Formula  Space group  Case  Functional  Remark  Result
C3GeSi6  Cm  point defect V_Si^{0} (site 5 of 6), 30-atom simulation cell  PBE+D3  -  near-Fermi-level density of states (DOS, window half-width ≈ 0.4 eV) 0.141 states/eV per atom
BaMg2Bi2  P-3m1  Cs substituting for Ba, 1 in 6  PBE  -  lattice constant a 4.915 Å; lattice parameter c 8.433 Å; average nearest-neighbor distance at the 6-coordinate dopant site 3.707 Å; ΔV_atom/V_atom 1.499 %
C15 Co2Ti  Fd-3m  point defect Ni_Co, substituted fraction x = 1/16  LDA  doubtful: it includes the strain energy of another functional's geometry  substitution energy 0.08 eV
Bi2FeAlO6  R3  Pb substituting for Bi (site 1 of 2), 1 in 8  PBEsol  -  net spin magnetisation per cell 19 Bohr magnetons; highest spin moment of any atom 3.935 Bohr magnetons
SnSi3C4  P3m1  neutral Sn vacancy, under -1.5% of biaxial strain in the (0001) plane (on the ordered crystal's own axes), 32-atom cell  PBEsol  doubtful: the moment doesn't fit the electron count, so bands are partly filled on this k-mesh  net spin magnetisation per cell 0.993 Bohr magnetons; highest spin moment of any atom 0.345 Bohr magnetons
GeHfO4  P21/m  (010) face, thickness t = 7.8 Å  HSE06@PBE  -  CBM depth below vacuum 2.94 eV
GaInO4Zn  R3m  point defect V_In^{0}, 28-atom simulation cell  PBEsol  -  mean outward relaxation of the nearest neighbours around the defect 0.206 Å; maximum displacement of a host atom from its unrelaxed position 0.280 Å
Al2O7Rb2Sb2  P-3m1  -  PBE  -  lattice constant a 5.749 Å; lattice parameter c 8.617 Å; density 3.907 g cm⁻³; ⟨dNN⟩ 2.004 Å; average distance from Sb to its 3 nearest neighbors 1.978 Å
Al2AsGa2Sb3  P3m1  -  PET-MAD-S 1.6 (machine-learned potential)  -  formation energy from the elements -0.29 eV atom⁻¹
Cr4MnO8V  F-43m  -  PW91  not the ground state  formation energy from the elements -1.86 eV atom⁻¹
AgAl2Pd  Fm-3m  point defect Si_Al, 12.5% Si-doped  PBE  -  lattice constant a 6.281 Å; average nearest-neighbor distance at the 8-coordinate dopant site 2.762 Å; ΔV_atom/V_atom 0.569 %
HfVO4  P-421m  -  WC  -  near-Fermi-level density of states (DOS, window half-width ≈ 0.4 eV) 0.345 states/eV per atom; spin polarization P close to the Fermi level 98.02 %; highest spin moment of any atom 0.997 Bohr magnetons
WTiO4  Pmma  (100) surface, 7.9 Å film  optB86b-vdW+U  -  vacuum work function 4.67 eV
Al2In2BP5  Cm  -  LDA  doubtful: it includes the strain energy of another functional's geometry  formation energy from the elements -0.28 eV atom⁻¹
Mn2CuSn  Ama2  (100) surface, 4.3 Å film  PBEsol  -  near-Fermi-level density of states (DOS, window half-width ≈ 0.2 eV) 1.083 states/eV per atom; spin polarization P close to the Fermi level -45.07 %; highest spin moment of any atom 3.274 Bohr magnetons
ScAl5N6  P31m  -  PBE  -  Hill-averaged shear modulus GH 98.14 GPa; Hill-averaged Young's modulus 249.6 GPa; frequency of the highest optical mode at Γ in the computed cell 738.9 cm-1; Poisson's ratio (Voigt–Reuss–Hill average) 0.272; longitudinal sound velocity vl (polycrystalline) 9.806 km/s; aggregate shear-wave velocity VS 5.488 km/s